How well do first-principles methods describe Hf2Zn (I4/mmm)?

Lattice constant a. Calculations give 3.233 Å with DFT-r2SCAN, 3.191 Å with DFT-PBEsol and 3.238 Å with DFT-PBE. In the lab it is 3.25 Å (MoSi2 type).

Lattice constant c. Calculations give 11.33 Å with DFT-PBE, 11.19 Å with DFT-PBEsol and 11.2 Å with DFT-r2SCAN. In the lab it is 11.21 Å (MoSi2 type).